DFT results

| Compound | Symmetry | Case | Theory | Remark | q_max (stable charge states) [e] |
|---|---|---|---|---|---|
| AlSb | F-43m | interstitial B | DD-RSH-CAM | a lower state may be missing; the guest may have taken a host atom's site; a further charge may be stable; this method missed its lab check | 1 |